[LDA] GaSb (gallium antimonide) in R-3m, No. 166, (10-11) facet, 11.1 Å thick film: work function Φ = 4.64 eV [expt.: GaSb (cubic, F-43m): work function = 4.76 eV (300 K)]
[r2SCAN+D3(BJ)-ATM] TaTi2O6 (tantalum titanium oxide) in P4_2/mnm, No. 136, (001) facet, 13.4 Å thick film: γ_surf = 1.49 J m⁻²
[PBEsol] Al3TmB4O12 in R32, No. 155, point defect V_B^0 (site 1 of 2), supercell size: 40 atoms: mean outward NN displacement Δr around the defect = 0.016 angstrom, maximum atomic displacement in the host lattice = 0.032 angstrom
[PET-OMat-S (machine-learned potential)] MgLiCl2Br in P2_1/m, No. 11 (remark: without LO-TO splitting): highest phonon wavenumber at q = 0 (without LO–TO splitting) = 339 cm^-1
[r²SCAN] Sn3Ge3Si4 in Cm, No. 8, point defect Ge_i^0, supercell size: 30 atoms: maximum atomic displacement in the host lattice = 0.375 angstrom
[WC] InPbCsBr4Cl2 in C2, No. 5 (remark: doubtful: it includes the strain energy of another functional's geometry): mixing energy relative to CsPbInCl6 and CsPbInBr6 in the P312 structure = -1.364 meV atom⁻¹
[HSE06] orthorhombic NbKO3, point defect Si_O (6-fold site), on 1 of 18 sublattice sites (remark: doubtful): computed largest spacing between adjacent energy levels near the Fermi level = 1.294 eV
[optB88-vdW] ZrRuSi (zirconium ruthenium silicide) in Cc, No. 9, point defect V_Zr^0 (9-fold site), supercell size: 36 atoms: mean density of states in a window of roughly ±0.4 eV centred on EF = 0.437 states/eV per atom
[SOGGA] Ir4Sr2GeSb3 in P-4m2, No. 115, point defect Ge_Ir^0 (site 3 of 3), supercell size: 30 atoms: mean density of states in a window of roughly ±0.4 eV centred on EF = 0.550 states/eV per atom
[HSEsol] Sc3SiC in Pm-3m, No. 221, point defect Ni_Si, on 1 of 7 sublattice sites: mean density of states in a window of roughly ±0.4 eV centred on EF = 0.280 states/eV per atom
[DD-PBE0] In3Ga2AlN6 (indium gallium aluminum nitride) in P2, No. 3: computed largest spacing between adjacent energy levels near the Fermi level = 1.588 eV, computed occupied-unoccupied gap = 1.588 eV
[LDA] Co10NiCu in P3m1, Ru substituting for Co (site 2 of 10), 10% Ru: mean density of states in a window of roughly ±0.4 eV centred on EF = 1.161 states/eV per atom, DOS spin polarization near EF = -25.57 %, net spin magnetization integrated over the cell = 13.45 Bohr magnetons, max. atomic spin moment ms = 1.607 Bohr magnetons